{"formula": "monoclinic HfWS4 (100)", "sg": "P2_1", "case": "11.3 Å film", "xc": "HSE06", "remark": "doubtful", "ionization energy [eV]": 5.26}
{"formula": "cubic MnRu2As", "sg": "Fm-3m", "xc": "r²SCAN", "volume [Å³ per atom]": 13.5}
{"formula": "tetragonal WCo5Al4", "sg": "P4/mmm", "xc": "PET-OMat-S (machine-learned potential)", "bulk modulus [GPa]": 193}
{"formula": "monoclinic In2Al3P2As3 (100)", "sg": "C2", "case": "4.5 Å film", "xc": "vdW-DF", "electron affinity [eV]": 4.43}
{"formula": "trigonal CsKNa2Te2", "sg": "P-3m1", "xc": "MACE-MPA-0 (machine-learned potential)", "elastic constant C44 [GPa]": 9.00, "Poisson's ratio (Hill average)": 0.216, "longitudinal speed of sound in a polycrystal [km/s]": 2.775, "transverse speed of sound in a polycrystal [km/s]": 1.669, "elastic Debye temperature [K]": 163.2}
{"formula": "InAlPSb", "sg": "Pmc21", "case": "neutral Al vacancy, 32-atom cell, from the pure elements", "xc": "AM05", "remark": "doubtful: it includes the strain energy of another functional's geometry", "formation energy [eV]": 2.64}
{"formula": "Mg2BeCdS4", "sg": "R3m", "case": "In substituting for Cd (site 1 of 2), 1 in 6", "xc": "LDA", "remark": "doubtful: the moment doesn't fit the electron count, so bands are partly filled on this k-mesh", "net spin moment of the cell [μB]": 0.777, "largest spin moment on one atom [μB]": 0.145}
{"formula": "orthorhombic Sr2ZnPAs (110)", "sg": "Cmc2_1", "case": "8.2 Å film", "xc": "GGA-PBEsol", "ionization energy [eV]": 3.05}
{"formula": "monoclinic Ga5AlN2As4", "sg": "Cm", "xc": "r²SCAN", "density of states within about 0.4 eV of the Fermi level [states/eV per atom]": 0.025}
{"formula": "trigonal LaYCu2Si2 (11-20)", "sg": "P-3m1", "case": "8.3 Å film", "xc": "r²SCAN", "mean distance to the nearest neighbour [Å]": 2.554, "distance between the film's outermost nuclei [Å]": 6.207, "shortest distance between two atoms [Å]": 2.345}
{"formula": "monoclinic CdZn5S4Se2", "sg": "Pm", "case": "neutral sulfur antisite on the selenium site (site 1 of 2), 24-atom cell, from the pure elements", "xc": "MACE-MPA-0+D3(BJ) (machine-learned potential)", "formation energy [eV]": -0.26}
{"formula": "Pd4BiAs3", "sg": "Imm2", "xc": "r2SCAN+SOC", "remark": "doubtful: it includes the strain energy of another functional's geometry", "formation energy [eV per atom]": -0.30}
{"formula": "cubic Rb2AgCoCl6", "sg": "Fm-3m", "case": "neutral vacant silver site, 40-atom cell", "xc": "DD-r2SCANH", "remark": "doubtful", "net spin moment of the cell [μB]": 11}
{"formula": "monoclinic Ba2Mg3Pt2", "sg": "C2/m", "xc": "r²SCAN", "lattice constant a [Å]": 11.76, "lattice constant b [Å]": 4.370, "lattice constant c [Å]": 8.143, "density [g/cm³]": 6.603, "mean distance to the nearest neighbour [Å]": 2.898, "β of the conventional cell [°]": 117.5}
{"formula": "triclinic Sn4GeSi7", "sg": "P1", "case": "gallium replacing tin (site 2 of 4), 1 in 12", "xc": "r²SCAN", "lattice constant a [Å]": 4.035, "lattice constant b [Å]": 8.250, "lattice constant c [Å]": 9.273, "mean distance from the doped site to its 4 nearest neighbours [Å]": 2.557, "change in volume per atom [%]": -1.361}
{"formula": "TiSn3S5Se3", "sg": "P1", "case": "neutral S vacancy (site 5 of 5), 24-atom cell", "xc": "HISS", "density of states within about 0.4 eV of the Fermi level [states/eV per atom]": 0.098}
{"formula": "tetragonal La2Ni2In (100)", "sg": "P4/mbm", "case": "3.8 Å film", "xc": "GGA-PBEsol", "work function [eV]": 2.49}
{"formula": "orthorhombic HfGe6C7", "sg": "Imm2", "xc": "r²SCAN", "theoretical band gap [eV]": 1.59}
{"formula": "orthorhombic Cu2HgSiSe2Te2", "sg": "Fmm2", "xc": "LDA", "remark": "doubtful: it includes the strain energy of another functional's geometry", "formation energy [eV per atom]": -0.15}
{"formula": "tetragonal Ag2GaBS4 (100)", "sg": "I-4", "case": "8.2 Å film", "xc": "r²SCAN", "surface energy [J/m²]": 0.65}
{"formula": "RaHN", "sg": "I4mm", "case": "neutral H interstitial, 24-atom cell", "xc": "GGA-PBEsol", "theoretical widest gap near the Fermi level [eV]": 0.576, "theoretical gap between filled and empty levels [eV]": 0.075}
{"formula": "tetragonal LaCr2Si2C", "sg": "P4/mmm", "case": "neutral vacant lanthanum site, 24-atom cell", "xc": "r²SCAN", "remark": "doubtful", "largest spin moment on one atom [μB]": 1.588}
{"formula": "Cs2SnHgBr6", "sg": "R-3", "xc": "r²SCAN", "formation energy [eV per atom]": -1.38}
{"formula": "trigonal Ta2Mo", "sg": "P-3m1", "case": "neutral vacant molybdenum site, 36-atom cell", "xc": "r²SCAN", "density of states within about 0.4 eV of the Fermi level [states/eV per atom]": 1.006}
{"formula": "hexagonal Sc2SbSe (11-20)", "sg": "P-6m2", "case": "5.9 Å film", "xc": "GGA-PBEsol", "density of states within about 0.2 eV of the Fermi level [states/eV per atom]": 0.578}
{"formula": "SrSbO2Cl", "sg": "Cmcm", "case": "(100) surface, 11.3 Å film", "xc": "LDA", "electron affinity [eV]": 4.47}
{"formula": "tetragonal Zr5Te4", "sg": "I4/m", "case": "sodium replacing zirconium (12-fold site), 1 in 15", "xc": "GGA-PBEsol", "density of states within about 0.4 eV of the Fermi level [states/eV per atom]": 0.629}
{"formula": "tetragonal HfPd2Cu (100)", "sg": "I4/mmm", "case": "5.9 Å film", "xc": "r²SCAN", "surface energy [J/m²]": 2.15}
{"formula": "monoclinic SnSi4C2Ge3", "sg": "Cm", "case": "neutral germanium antisite on the carbon site, 30-atom cell, from the pure elements", "xc": "optPBE-vdW", "remark": "doubtful: it includes the strain energy of another functional's geometry", "formation energy [eV]": 0.02}
{"formula": "Ag2Al3", "sg": "R-3m", "xc": "r²SCAN", "density of states within about 0.2 eV of the Fermi level [states/eV per atom]": 0.311}
{"formula": "ScZrIn", "sg": "P63/mmc", "case": "(10-10) surface, 17.3 Å film", "xc": "r2SCAN+D3(BJ)-ATM", "remark": "doubtful: the cells may differ in a second way, such as a distortion that only some of them made, so their differences needn't come from the stated change", "surface energy [J/m²]": 1.60}
{"formula": "hexagonal Ni2SnSb (11-20)", "sg": "P-6m2", "case": "7.8 Å film", "xc": "HSE06", "work function [eV]": 4.75}